{"formula": "H2 adsorbed on Ir(111) precovered with 3.9 C per nm²", "case": "1.03 nm² cell", "xc": "rev-vdW-DF2", "remark": "an adsorbed state may be short-lived; only a state on top of the layer, and a chemisorbed one may have been missed", "r(H–H) within the adsorbate [Å]": 0.75}